First-principles data

At the r²SCAN+rVV10 level, the band of the Si-H stretch of SiH bonded to Ge and two Si (one mode per cell) at the reacting site after the step SiH3CH3(g) → SiH2CH3* + H* (at the two atoms of one dimer (bare Si and bare Ge)) on clean Si(001)-2×1 (2.4 nm² cell) (remark: the product may have lower forms) shows a harmonic vibrational frequency of 2159 cm-1, an anharmonic wavenumber ν̃_anh (Morse approximation) of 2078 cm-1 and a harmonic frequency with H replaced by D of 1553 cm-1.
At the DFT (r2SCAN) level, a C–B defect pair (C$_{O}$–B$_{Si}$) in quartz (silicon dioxide) (P3$_{2}$21, No. 154) (charge 0, C1 symmetry, local vibrational mode: the highest of 3, mainly a stretch of O-B) (remark: its lab check passed, but had no case like this) shows a harmonic frequency of 1371 cm-1, a harmonic vibrational frequency with the defect's ¹¹B replaced by ¹⁰B of 1407 cm-1, an ω$_{harm}$ (¹²C → ¹³C at the defect's C) of 1370 cm-1 and a harmonic wavenumber after ¹⁶O → ¹⁸O isotopic substitution of one oxygen atom 1.35 Å from the defect's boron of 1348 cm-1.